compound & symmetry & system & theory & remark & result \\
\hline
the gas-phase dissociation AlH3(AsH3)⁻ (in loosely held pieces) → AlH2(AsH3) + H⁻ & - & - & ωB97M-V//ωB97X-D3(BJ) & not checked against measurements & ΔE of dissociation at 0 K 3.53 eV \\
amorphous SiO2 with 4.1 OH per nm² & - & reaction O-H* + HfCp(NMe2)3 → O-Hf(C5H5)(NMe2)2* + HNMe2 (HfCp(NMe2)3 = (cyclopentadienyl)tris(dimethylamido)hafnium) at a full inhibitor layer of trimethoxy(phenyl)silane (bound by SiPh(OMe)3 + H* → SiC8H11O2* + CH4O; 2.1 per nm²), less one molecule per cell,, 1.45 nm² cell & ωB97M-V//r2SCAN+rVV10 & not checked against measurements; one patch of a glass that a learned potential made; the reference layer relaxed to a lower form; the slab has a lower form & apparent activation energy relative to the separated reactants -0.96 eV; barrier height measured from the adsorbed state 0.24 eV; shift of the transition-state energy by the inhibitor, inhibited less uninhibited surface, each at its best site 0.75 eV; reaction energy from the separated reactants to the adsorbed products -2.01 eV; energy of the separated products relative to the separated reactants -1.63 eV \\
gaseous ZrBr4 & - & name: zirconium tetrabromide & ωB97X-D3(BJ) & - & zero-point vibrational energy 0.099 eV; harmonic frequency of the softest vibrational mode 60 cm^-1; highest vibrational frequency in the harmonic approximation 337 cm^-1 \\
O$_2$/h-BN (single molecule, free-standing monolayer, vacancy of one N and its three neighbours, 6 rim atoms replaced by O) & - & translocation transition state & rev-vdW-DF2 on r2SCAN+rVV10 geometries & - & total magnetic moment 2 μ_B \\
fluorinated α-Al2O3(0001), with 15.3 bridging F per nm² & - & O atom (bonded to F and 2 Al of the surface) of reacted atomic O (turned into FO (with F from the slab, on Al)), coverage 0.73 per nm² & r2SCAN ΔSCF on r2SCAN+rVV10 geometries & its lab check passed, but had no case like this; other products may be lower & initial-state component of the O 1s binding energy shift with respect to the substrate line 2.01 eV \\
H$_2$O/monolayer MoS$_2$, freestanding & - & molecular adsorbate, areal density 0.72 nm⁻² & RPBE-D3//r2SCAN+rVV10 & not checked against measurements & adsorption energy (negative if bound) -0.14 eV \\
Pca2_1 HfO$_2$ (010) slab in vacuum (6 cation layers) & - & polar axis along c, 1 HCl adsorbed on each surface per 26 Å² cell & r2SCAN+rVV10 & not checked against measurements & mean d(cation–Cl) for 1-coordinate Cl at the surface 2.44 angstrom; average partial charge (Bader) on surface Cl attached to 1 cation -0.67 e; average bond length of 2-fold coordinated surface O 1.97 angstrom; average net atomic charge (Bader) of surface oxygen with 2 cation neighbors -1.21 e; average bond length of 4-fold coordinated surface O 2.19 angstrom; average net atomic charge (Bader) of surface oxygen with 4 cation neighbors -1.35 e \\
interstitial H in amorphous In-Ga-Sn-Zn oxide (In:Ga:Sn:Zn = 2:1:1:2) & - & q = -1, hydroxyl with O–Zn = 1.99 Å and O–In = 2.09 Å, next O at 1.68 Å from H & r2SCAN & a learned potential made the glass; this method's wavenumbers just missed their lab check & O-H stretching frequency in the harmonic approximation 3112 cm^-1; d_O-H 0.993 angstrom; H Bader charge 0.61 e \\
oxygen interstitial in low-density a-InGaZnO$_4$ with a density of 5.24 g cm⁻³ & - & at a site where it rests at charge 0 as a peroxide ion, with O bonded to Ga at 1.93 Å, In at 2.14 Å, and O bonded to In at 2.24 Å, Zn at 2.31 Å, In at 2.31 Å & HSE06 (relaxed in HSE06) & a learned potential made the glass; not checked against measurements, and a related check on crystals missed; the RPA puts such levels lower in energy; one site in one model & trap depth E$_c$ − E$_t$ (0/2−) 0.80 eV \\
amorphous 4:2:3 indium-gallium-zinc oxide & - & 20 O atoms (those within 4 Å of the defect) at an O vacancy holding one H (charge -1; as H on metal; the missing O was bonded to 1 In, 1 Ga and 2 Zn; nearest metals In at 1.4 Å, In at 2.1 Å, In at 2.1 Å, Zn at 3.0 Å and Ga at 3.4 Å) & r2SCAN & not checked against measurements; a learned potential made the glass; metals trap two of the electrons, and in HSE06 such forms are almost never as stable as charge +1; without the cell's charged background, about 0.2 eV higher per unit of positive charge & site-averaged initial-state O 1s CLBE shift relative to the same sites without the defect -0.15 eV \\
freestanding (110)-oriented rutile TiO$_2$ (P42/mnm) film 6 cation layers thick & - & 2×1 lateral cell, bare surfaces & PBEsol on r2SCAN+rVV10 geometries & not checked against measurements; these methods wrongly put other TiO2 phases below rutile & energy with the rutile-structured bulk (P42/mnm) taken as zero 110.0 meV per cation \\
gallium(III) antimonide (GaSb) & No. 216 & intrinsic-type stacking fault on the (111) plane, 2% biaxial tensile strain in the plane, periodic repeat of 49 Å & r2SCAN & not checked against measurements & calculated E$_g$ without the fault 0.183 eV \\